First-principles data

[HSE06-D3(BJ)//r2SCAN+rVV10] SnF4(001) slab, reaction Sn* + 4 F* + 2 CH3OH(g) → Sn vacancy + SnF2(OCH3)2(g) + 2 HF(g) at a top Sn atom (originally bonded to 6 F), 1.65 nm² surface cell (remark: r2SCAN+rVV10 missed its lab check on which materials etch): overall reaction energy per atom removed = 4.48 eV
[harmonic transition-state theory on optB88-vdW//rev-vdW-DF2] bond-breaking step H2O* → OH* + hydrogen adatom on molybdenum (110) with a preadsorbed PF3 density of 3.6 nm⁻², surface cell area 1.12 nm² (remark: the same calculation in rev-vdW-DF2 missed its lab check on clean surfaces' barriers): log10 of the forward rate constant in s⁻¹ (200 °C) = 9.8, log10 of the forward rate constant in s⁻¹ (300 °C) = 10.4, log10 of the forward rate constant in s⁻¹ (400 °C) = 10.9, log10 of the backward rate constant in s⁻¹ (300 °C, per site at unit coverages) = -1.1
[r2SCAN + transition-state theory] interstitial H in amorphous In-Ga-Zn oxide (In:Ga:Zn = 2:1:3), 162-atom sample no. 3 (remark: a learned potential made the glass; the activation energy is too high, to judge by measurements): log10 of the defect's diffusivity in cm²/s (charge +1, at 100 °C) = -15.1, log10 of the defect's diffusivity in cm²/s (charge +1, at 200 °C) = -12.1, log10 of the defect's diffusivity in cm²/s (charge +1, at 300 °C) = -10.2, log10 of the defect's diffusivity in cm²/s (charge +1, at 400 °C) = -8.9
[harmonic transition-state theory on RPBE//rev-vdW-DF2] reaction Ru(PhEt)(chd)* + O* → Ru(PhEt)* + cyclo[CH(O)CH2CH2CHCHCH]* on Ru(0001) precovered with 5.0 O per nm², 1.59 nm² cell, PhEt: ethylbenzene, chd: 1,3-cyclohexadiene (remark: the barrier may be too high, as the path starts above the reactants' lowest state; the path may rise further; only an estimate, as no saddle converged; may be too fast, as any rise to the separated fragments isn't counted): log10 of the forward rate constant in s⁻¹ (200 °C, per site at unit coverages) = -13.4, log10 of the forward rate constant in s⁻¹ (300 °C, per site at unit coverages) = -8.4, log10 of the forward rate constant in s⁻¹ (400 °C, per site at unit coverages) = -4.8
[r2SCAN+rVV10] Mg-doped rocksalt AlN with 12.5% cation substitution and charge-compensating vacancies on 4.17% of the nitrogen sites, fully relaxed, single Al42Mg6N46 SQS: mean Bader charge of Al = 2.53 e, mean Bader charge of Mg = 1.71 e, mean Bader charge of N = -2.53 e
[PBEsol + non-self-consistent spin-orbit coupling on rescaled r2SCAN geometries] TaSi2 (P6_222, hexagonal), freestanding 0.78 nm (10-10) film, 11-layer slab, Si-terminated on both sides, outermost Si–Si interlayer spacing 0.66 Å before relaxation: density of states at the Fermi level = 0.429 states/(eV atom)
[r2SCAN + harmonic transition-state theory] SiO2 on a Si(001) substrate (model #3), Si dangling bond (backed by three Si, a centre of the Pb family) near the interface, 0.9 Å into the Si from interface 1, total charge 0, reaction: Si-H + H2O → Si-OH + H2 (remark: one path at one site in one model; only H's modes are counted; no tunnelling; not checked against measurements): kinetic isotope effect on the reverse rate, hydrogen over deuterium (at 125 °C) = 2.2, kinetic isotope effect on the reverse rate, hydrogen over deuterium (at 400 °C) = 2.1
[HSE06 (partly with r2SCAN force constants) + T-matrix and Boltzmann transport] 4H-silicon carbide, substitutional manganese on the carbon site, 4H polytype, quasi-cubic (k) C site, charge +1, 2 unpaired electrons, Mn relaxed off the site, like an interstitial beside a vacancy, no free-carrier scattering, 1e20 defects/cm³ (remark: the same calculation in r2SCAN missed its lab check on dopants that give free carriers; the defect's scattering is probably a little low; leaves out scattering by the defect's spin or reorientation; from a small supercell, whose images affect the defect strongly): mean phonon-defect scattering rate from the force-constant change alone (2 THz) = 0.44 ns⁻¹, mean phonon-defect scattering rate from the force-constant change alone (3 THz) = 2.6 ns⁻¹, mean phonon-defect scattering rate from the force-constant change alone (4 THz) = 11 ns⁻¹, mean phonon-defect scattering rate from the force-constant change alone (6 THz) = 160 ns⁻¹, mean phonon-defect scattering rate from the force-constant change alone (8 THz) = 210 ns⁻¹, mean phonon-defect scattering rate from the force-constant change alone (12 THz) = 150 ns⁻¹
[B3LYP-D4/C-PCM] Si-Si bond oxidation intermediate of Si(OH)3-Si(SiH3)3 (cluster model of Si) with HO2⁻ in aqueous solution, 3 further explicit waters, etchant at 1 mol/L, multistep oxidation; at this point: adduct: Si-Si distance (bond to the leaving group) = 2.393 Å
[LC-ωPBE-D3(BJ)/SMD//B3LYP-D4] aqueous Zr–N bond cleavage by HF and H3O⁺ in the ZrF3-NHZr(OH)3 cluster model of an oxidized zirconium nitride surface, 1 M pre-complexed etchant, +3 explicit H2O, new metal-ligand bond forms first (remark: this method missed its lab check; the metal has fewer neighbors than in many solids, so may react far more easily than its film; the metal may hold too few waters; ωB97M-V's barriers on metals are below measured ones; forms with a further bridge, which can be much lower, were left out): Gibbs energy barrier at 25 °C (largest rise from the reactants or any minimum reached first) = 53.9 kJ/mol, log10 of the Eyring rate per bond in s⁻¹ (25 °C, 1 mol/L of preassociated etchant) = 3.3
[DFT (PBEsol)] Pt (Fm-3m, cubic), solute element Fe at the (111)-oriented free surface, unreconstructed stepped (332) surface, 12.8 Å wide terraces, close-packed B steps with triangular microfacets, one step-edge Pt replaced by Fe every 8.3 Å along the edge: height above the unrelaxed step edge = -0.21 Å, offset from the unrelaxed step edge towards the lower terrace = -0.26 Å, shortest Fe-Pt distance = 2.47 Å
[transition-state theory on RPBE//r2SCAN+rVV10] RuAl(110) with a terrace Cl coverage of 1.0 nm⁻², etch step *Ru + *Cl → RuCl(g) (the Ru is an adatom, and takes Cl from the terrace), 1.00 nm² surface cell (remark: not checked against measurements; its electronic state is in doubt; r2SCAN+rVV10's magnetism here may be an artefact; the products lie above the transition state): log10 of the rate constant of crossing the barrier in s⁻¹ (25 °C) = 8.2, log10 of the rate constant of crossing the barrier in s⁻¹ (250 °C) = 10.3, log10 of the rate constant of crossing the barrier in s⁻¹ (600 °C) = 11.4
[RPBE on rescaled r2SCAN geometries] TaN (P-6m2, hexagonal), (10-10) cleavage through a layer of substitutional Ru on Ta sites, WC structure type, 2.95 Ru/nm² = 1 per 4 primitive 2D cells, no net cell charge, interplanar spacing at the cut 1.70 Å, terminations N and Ta on the two faces (remark: not checked against measurements; may be of another magnetic state; the clean faces are a reconstruction, which may need heat to form): change in the relaxed work of separation per Ru atom (its segregation energy from the crystal to the new surface, negative if it embrittles) = -0.54 eV, relative change in the relaxed work of separation (from the pure crystal's) = -8.7 %, relaxed work of separation (both faces together) = 2.66 J/m²
[TASK] nitrogen on the oxygen site with added hydrogen near the interface of a-HfO2 on a-InGa3Zn2O8, 2.3 Å into the a-InGa3Zn2O8 from interface 1 (remark: one site in one model; shallow levels aren't counted; the passivant doesn't stay bonded at the defect; includes a wider rearrangement of the stack; a more oxidized form may be more stable; its depth differs with its charge): stable charge with the Fermi level at the VBM of amorphous InGa3Zn2O8 = 6 e, stable charge with the Fermi level at the CBM of amorphous InGa3Zn2O8 = 0.00 e
[r2SCAN ΔSCF] amorphous In-Ga-Zn-O (In:Ga:Zn = 1:2:1), Ga atom (with a share of the trapped electrons; neighbours O at 1.86, 1.87 and 1.89 Å; nearest metal Ga at 2.49 Å; 5.09 Å from the defect) at interstitial H (charge -1; as a hydroxyl; nearest metals Zn at 2.3 Å, Ga at 2.6 Å, In at 2.7 Å, In at 2.7 Å and In at 2.8 Å) (remark: not checked against measurements; a learned potential made the glass; metals trap two of the electrons, and in HSE06 such forms are almost never as stable as charge +1; includes a lasting rearrangement of the glass; without the cell's charged background, about 0.2 eV higher per unit of positive charge): core-level Ga 2p binding-energy shift (relative to its element's mean in the defect-free film) = -0.56 eV
[r2SCAN ΔSCF on r2SCAN+rVV10 geometries] uncovered (111) face of iridium, surface Ir atom (bonded to 9 Ir, and to Ir of the adsorbate; level with the adsorbate-free surface's top heavy atom; one of 2 alike) beside intact adsorbed (1,5-cyclooctadiene)(ethylcyclopentadienyl)iridium, areal coverage of 0.63 per square nanometer (remark: its lab check passed, but had no case like this; partly dissociated, with a bond stretched by over 18%): core-level Ir 4f7/2 binding energy (from the Fermi level, calibrated to one measured line) = 60.43 eV, core-level Ir 4f7/2 binding-energy shift (relative to the substrate's own line) = -0.38 eV, initial-state part of the Ir 4f7/2 shift (relative to the substrate's own line) = -0.43 eV, final-state (screening) part of the Ir 4f7/2 shift (relative to the substrate's own line) = 0.05 eV
[r2SCAN meta-GGA] amorphous InZnO_x (In/Zn = 1/5), O atom (bonded to 4 Zn; 2.96 Å from the defect) at an O vacancy holding one H (charge +1; as H on metal; the missing O was bonded to 2 In and 1 Zn; nearest metals Zn at 2.0 Å, In at 2.1 Å, In at 2.5 Å, Zn at 2.8 Å and Zn at 3.2 Å) (remark: not checked against measurements; a learned potential made the glass; without the cell's charged background, about 0.2 eV higher per unit of positive charge; with the core hole its sign may differ): initial-state O 1s binding-energy shift (relative to its element's mean in the defect-free film) = -0.30 eV, initial-state O 1s binding-energy shift (relative to the same atom without the defect) = 0.02 eV
[vdW-DF2] SiH2(NEt2)2 adsorbed on bare Ta(110), coverage 0.81 per nm², reacted: split into SiC8H21N2 (on Ta) and H (on Ta), 1 Si-H bond opened (remark: the same calculation in r2SCAN+rVV10 missed its lab check; other products may be lower): reactive adsorption energy from the gas (negative if exothermic) = -2.16 eV
[r2SCAN+rVV10] OH-terminated amorphous InGaZnO4 (6.9 OH nm⁻²), surface Zn atom (bonded to 4 O; 2.6 Å below the adsorbate-free surface's top heavy atom) beside the adsorbed product of the step O-H* + O-AlEt2* → (O)2AlEt* + C2H6 (earlier: AlEt3 monomer binds at O-H and loses Et as C2H6), areal coverage of 0.86 per square nanometer (remark: one small patch, and a learned potential made the glass; the surface is metastable, as it has a lower form; the product may have lower forms): shortest bond length Zn-O = 1.89 Å, longest bond length Zn-O = 2.04 Å
[rev-vdW-DF2] uncovered (111) face of rhodium, band of the C-O stretch of CO bonded to Ni and Rh (2 modes per cell) at the reacting site after the step Ni(CO)4 → Ni(CO)3* + CO*, cell area 1.0 nm² (remark: the product may have lower forms): mean length of the stretching bonds = 1.175 Å
[HSE06 hybrid DFT] α-quartz SiO2 (P3221), B on Si's site next to interstitial Na, charge -1, spin 1/2, about C1 symmetry, nucleus: O with 2 Si at 1.60 to 1.72 Å and 1 Na at 2.16 Å, 1.72 Å from the atom with the most spin (remark: this charge is never the stable one): net p spin on the atom (in its PAW sphere) = 0.004 electrons
[RPBE ΔSCF on r2SCAN+rVV10 geometries] uncovered (111) face of palladium, surface Pd atom (bonded to 9 Pd, and to C of the adsorbate; 0.2 Å above the adsorbate-free surface's top heavy atom; one of 2 alike) beside reacted GaMe3 (split into CH3Ga (on Pd) and 2 × CH3 (on Pd)), areal coverage of 0.95 per square nanometer (remark: its lab check passed, but had no case like this; other products may be lower): core-level Pd 3d5/2 binding energy (from the Fermi level, calibrated to one measured line) = 335.79 eV, core-level Pd 3d5/2 binding-energy shift (relative to the substrate's own line) = 0.71 eV
[r2SCAN+rVV10] polar orthorhombic (Pca21) HfO2 with Al on 3.12% of the cation sites, Y on 3.12% of the cation sites and compensating vacancies on 1.56% of the O sites, stress-free, one quasi-random Hf30AlYO63 cell, single domain, axis 1 the long one and 3 along the polarization as counted from fluorite (remark: not checked against measurements): elastic constant C44 = 89 GPa, elastic constant C55 = 83 GPa, elastic constant C66 = 124 GPa
[DFT-LDA] (Na, Ta) co-substituted perovskite SrTiO3 (1 Na on Sr sites and 1 Ta on Ti sites per 8 formula units), single SQS, zero stress, Cm, pseudocubic a ≤ b ≤ c, monodomain, 0 K, clamped (remark: the same calculation in r2SCAN+rVV10 missed its lab check; a very soft mode makes the permittivity uncertain along one axis; the cell is polar, so this may be a frozen ferroelectric's response; its symmetry isn't settled; omits the quantum motion that keeps real SrTiO3 non-polar): mean static permittivity = 201, static permittivity along a = 236, static permittivity along b = 183, static permittivity along c = 183